{"formula": "amorphous Hf2Si2O5N2", "case": "reaction Si-O + HBr → Si-Br + H-O of one molecule with one Si-O bond, at one 1.68 Å bond picked as typical, with the attacked Si bonded to 2 O and 2 N, and the leaving O to 1 Si and 2 Hf at angles of 92° and 127° to the bond, before the molecule comes", "xc": "r²SCAN+rVV10", "remark": "a learned potential made the glass", "Bader charge of the attacked Si [e]": 3.15, "Bader charge of the leaving O [e]": -1.49}
{"formula": "HCl/α-MoO3(010) adsorption system (5.4 molecules nm⁻², initially clean surface)", "case": "reaction HCl(g) → HCl(surface, split or whole), 1.29 nm² cell", "xc": "RPBE//r²SCAN+rVV10", "remark": "not checked against measurements; a rebuilt layer, which a real surface needn't reach; the slab may be too thin", "mean reaction energy (from zero up to this coverage) [eV]": -0.12, "mean reaction energy (from 3.1 per nm² up to this coverage) [eV]": -0.31}
{"formula": "otherwise H-covered Ge(001)-2×1", "case": "reaction Si2Cl6(g) → SiCl3* + SiCl3* (dissociative adsorption) at the two atoms of one dimer (bare Ge and bare Ge), 2.56 nm² cell", "xc": "HSE06-D3(BJ)//r²SCAN+rVV10", "remark": "not checked against measurements; other bonds change too", "reaction energy (from the separated reactants to the product) [eV]": -2.78}
{"formula": "α-GaN", "case": "scandium dopant on a gallium site (Sc_Ga), charge 0, atom: N with 3 Ga at 1.93 to 1.94 Å and 1 Sc at 2.06 Å, 2.1 Å from the defect", "xc": "r2SCAN meta-GGA", "Bader charge of N (ground state) [e]": -1.67, "change in the Bader charge of N (from the perfect crystal) [e]": -0.06}
{"formula": "Re", "sg": "P6_3/mmc", "case": "in tension along [10-10], other stresses relaxed", "xc": "r2SCAN meta-GGA", "remark": "in r2SCAN the structure is unstable, or nearly so, even before it's strained", "shortest Re-Re distance (among the unstrained crystal's neighbours, at the highest stress) [Å]": 2.66, "longest Re-Re distance (among the unstrained crystal's neighbours, at the highest stress) [Å]": 3.27}
{"formula": "a 3-atom Nb cluster on bare cubic TaN(100), distorted", "case": "lowest form found, unreacted with the surface", "xc": "DFT (PBEsol)", "remark": "the same calculation in r2SCAN+rVV10 missed its lab check; rests on an intact structure that is metastable against reacting with the surface; the program warned about an electronic state; a soft, vacancy-free slab, unlike the real crystal", "binding energy per atom against free atoms (positive if bound) [eV]": 6.20}
{"formula": "GeSe2 in the amorphous state", "case": "one Ne atom, at one cell's bottleneck, in a ring of 10 Ge and 10 Se atoms, centred 2.5 Å from the nearest atom of the undisturbed glass, closest contact Ne to Se 2.78 Å", "xc": "r²SCAN on r²SCAN+rVV10 geometries", "remark": "not checked against measurements; a learned potential made the glass", "barrier to permeation (highest point of the easiest path through the glass, relative to the free gas) [eV]": 0.29, "barrier to diffusion (highest point of the easiest path through the glass, relative to the lowest site) [eV]": 0.33}
{"formula": "reaction ZrI4* + AlCl2* → AlCl2I* + ZrI3* on Al-terminated D023-ZrAl3(110)", "xc": "harmonic transition-state theory on r²SCAN+rVV10//rev-vdW-DF2", "remark": "the same calculation in rev-vdW-DF2 missed its lab check on barriers", "log10 of the forward rate constant in s⁻¹ (200 °C, per site at unit coverages)": 7.9, "log10 of the forward rate constant in s⁻¹ (300 °C, per site at unit coverages)": 8.7, "log10 of the forward rate constant in s⁻¹ (400 °C, per site at unit coverages)": 9.2, "log10 of the backward rate constant in s⁻¹ (300 °C, per site at unit coverages)": 10.2}
{"formula": "fluorinated rutile GeO2(110), with 5.6 terminal F and 5.6 bridging F per nm²", "case": "recoil ejection of Ge from the surface, kick along the outward normal to the Ge atom, which has 4 Ge-O and 2 Ge-F bonds to the surface and lies 1.96 Å below the highest atom, 1.07 nm² cell at 0 K", "xc": "r²SCAN+rVV10 on r²SCAN geometries", "remark": "not checked against measurements", "frozen-atom removal energy (to take neutral Ge far away with every atom frozen) [eV]": 16.43}
{"formula": "O vacancy in a-Ga2O3", "case": "mean over sites", "xc": "HSE06 + transition-state theory with r²SCAN prefactors", "remark": "a learned potential made the glass; not checked against measurements", "log10 of the lowest-barrier hop's rate per second (charge +2, the vacancy moves, at 100 °C)": 4.6, "log10 of the lowest-barrier hop's rate per second (charge +2, the vacancy moves, at 250 °C)": 6.9}
{"formula": "C-type (bixbyite) In2O3(111) without adsorbates", "case": "C atom (bonded to 3 H and C; C-C 1.51 Å) of intact adsorbed iPrOH, coverage 0.56 per nm²", "xc": "PBEsol ΔSCF on r²SCAN+rVV10 geometries", "core-level C 1s binding energy (from the vacuum level of the adsorbate-free surface, calibrated to one measured line) [eV]": 290.35}
{"formula": "an O vacancy with added 2 F near the interface of Al2O3 on Si(001)", "case": "0.2 Å into the amorphous Al2O3 from interface 1, the upper (001) face of Si against Al2O3", "xc": "r2SCAN meta-GGA", "remark": "one site in one model; not checked against measurements", "passivation reaction energy (negative if exothermic) exchanging atoms with F2 molecules (Fermi level at mid-gap of Si) [eV]": -8.19, "passivation reaction energy (negative if exothermic) from 2 HF, releasing H2 (Fermi level at mid-gap of Si) [eV]": -2.56}
{"formula": "amorphous In-Ga-O with In:Ga = 3:1", "case": "O atom (neighbours In at 2.02 Å (which has 4 O), In at 2.10 Å (5 O), In at 2.12 Å (6 O); 3.16 Å from the defect) at an O vacancy (charge +2; the missing O was bonded to 2 In and 1 Ga; nearest metals Ga at 2.1 Å, In at 2.5 Å, In at 2.7 Å, In at 3.1 Å and In at 3.2 Å)", "xc": "r²SCAN ΔSCF", "remark": "not checked against measurements; a learned potential made the glass; without the cell's charged background, about 0.2 eV higher per unit of positive charge", "core-level O 1s binding-energy shift (relative to its element's mean in the defect-free film) [eV]": -0.37}
{"formula": "T-phase (P4mm) PbZr0.5Ti0.5O3 (001) layer between two grounded Ni (001) contacts", "case": "17 cation planes thick, ending in PbO, ordered alloy, fcc Ni strained to fit the film, single domain", "xc": "RPBE on r²SCAN+rVV10 geometries", "remark": "the same calculation in HSE06 missed its lab check; an interface reacted", "electron barrier (interface that the polarization points away from) [eV]": 1.09, "electron barrier (interface that the polarization points toward) [eV]": 0.92, "hole barrier (interface that the polarization points away from) [eV]": 1.39, "hole barrier (interface that the polarization points toward) [eV]": 1.56}
{"formula": "HfO2(001) (monoclinic, hydroxylated, bridging OH at 7.6 nm⁻²)", "case": "F atom (bonded to 2 Hf of the surface) of reacted NF3 (split into NO (with O from the slab, on O) and 3 × F (on Hf)), coverage 0.95 per nm²", "xc": "PBEsol ΔSCF on r²SCAN+rVV10 geometries", "remark": "its lab check passed, but had no case like this; other products may be lower", "core-level F 1s binding energy (from the vacuum level of the adsorbate-free surface, calibrated to one measured line) [eV]": 689.88}
{"formula": "3C-SiC", "sg": "F-43m", "case": "gold dopant on a silicon site (Au_Si), net spin 3 μB at charge 0 and 2 μB at charge -1", "xc": "HISS + one-dimensional multiphonon theory with HSE06 coupling", "remark": "the spin is unsure; from an extrapolated curve; such values missed their lab check badly, and real capture can be far faster", "direct multiphonon capture cross-section at 300 K (electron capture at charge 0) [cm²]": 7.6e-17}